tetragonal perovskite TiSnO3 [P4mm], element: O, temperature: 1200, vacancies: 2 by PET-MAD corrected by r²SCAN+U, by classical dynamics (remark: from simulated cells that differ widely) → base-10 logarithm of the oxygen tracer diffusivity D* (or its upper bound) at 1200 K and 2% vacancies on the O sublattice, by MD using a DFT-corrected machine-learning potential -7.60 cm²/s, log σ_ion (or upper bound) for O at T = 1200 K and 2% O-site vacancy concentration -1.78 log₁₀ of S/cm, Ea for O diffusion (2% O-site vacancies, DFT-corrected MLIP-MD) 1.11 eV